Calculated properties

Compound; Case; Method; Remark; Reaction energy of ligand uptake [eV]
fluorinated monoclinic ZrO2(-111), with 18.0 F per nm²; "reaction Zr(NH2)2* + F* + NH3(g) → Zr(NH2)3* + HF(g) at a top Zr atom (originally bonded to 6 F; already out on the surface, 6.4 Å from its lattice site), in a rebuilt form of the surface, 1.33 nm² cell"; r2SCAN+rVV10; "not checked against measurements; a state may be metastable; includes a rearrangement of the surface; the surface has many rebuilt forms, and lower ones may exist; the surface is metastable, as it has a lower form"; 0.47
a-AlF₃; reaction Al* + CO(g) → Al(CO)* at a top Al atom (originally bonded to 5 F), periodic surface cell, 1.39 nm² in area; ωB97M-V//r2SCAN+rVV10; "not checked against measurements; a state may be metastable; one site of one small amorphous model"; -0.02